First-principles data

Crystal	Space group	System	Theory	Remark	Result
orthorhombic CaGe6N8	Imm2	-	PET-MAD-S 1.6 (machine-learned potential)	-	min. optical phonon freq. at Γ (imag. as negative) 52.05 cm-1
FeSbAs	Pmn21	-0.5% biaxial strain in the (001) plane	LAK	-	theoretical smallest direct gap 0.701 eV
Co10Pd5Ni	Pm	+2% uniaxial strain along [001], other dimensions held	PBEsol	-	net magnetization 1.3 μB/atom
HfZr2N3	P-3m1	on the lattice of HfTi2N3	r²SCAN	-	density of states N(E) averaged over approximately E_F ± 0.4 eV 0.245 states/eV per atom
orthorhombic TiIrCoAl	Pmmm	-	PBEsol	-	density of states N(E) averaged over approximately E_F ± 0.2 eV 0.526 states/eV per atom; mean Fermi speed 3.050 10⁵ m/s; DOS spin polarization near E_F 36.48 %; largest atomic spin magnetic moment 0.823 Bohr magnetons; direction-averaged Drude plasma frequency 3.611 eV; ρ × λ (directional average) 15.13 10⁻¹⁶ Ω m²
monoclinic Sc4Ga3N7	C2/m	-	PET-OMat-S (machine-learned potential)	without LO-TO splitting	highest Γ-point phonon frequency 665 cm-1
ScBCO	-	sheet, on the lattice of GaBCO	r²SCAN	doubtful	conduction band minimum below the vacuum level 4.5 eV
trigonal MgCd2PAs	P3m1	+3.6% uniaxial strain along [11-20]	MACE-MPA-0 (machine-learned potential)	without LO-TO splitting	highest Γ-point phonon frequency 218 cm-1
orthorhombic Pb11Bi	Pmm2	+1.6% uniaxial strain along [001]	optB88-vdW	-	cell volume per atom 34 Å³ per atom
GaBAsSb	R3m	at 1 GPa	RPBE	doubtful	mean Fermi speed 8.525 10⁵ m/s
tetragonal CdMnO3	I4/mcm	-	PBE	-	largest atomic spin magnetic moment 2.591 Bohr magnetons
trigonal YbMg2SbBi	P3m1	-	SCAN	-	average electron effective mass 0.25 m_e
Cu2ZnZrS4	I-4	-	PET-OMat-S (machine-learned potential)	-	min. optical phonon freq. at Γ (imag. as negative) 67.70 cm-1
MnVO4	P21/c	-	PBE	-	density of states N(E) averaged over approximately E_F ± 0.4 eV 0.352 states/eV per atom; DOS spin polarization near E_F 55.93 %; largest atomic spin magnetic moment 2.736 Bohr magnetons
monoclinic PtNiGeSi	P21/m	-	r²SCAN	-	density of states N(E) averaged over approximately E_F ± 0.2 eV 0.351 states/eV per atom
rhombohedral ZrTa	R-3m	-	MACE-MPA-0 (machine-learned potential)	-	C11 134.9 GPa; C12 128.7 GPa; C13 102.7 GPa; C33 153.1 GPa; C44 -13.31 GPa